Crystal	Case	Functional	Remark	Segregation energy from a substitutional site in bulk TiSi2 (negative if bound) [eV]
TiSi2 (Strukturbericht C54), (131) twin boundary, Sn on Si site	substituting on the most compressed Si site, one solute atom per 0.73 nm², with a the shortest axis and c the longest	r2SCAN	not checked against measurements	0.25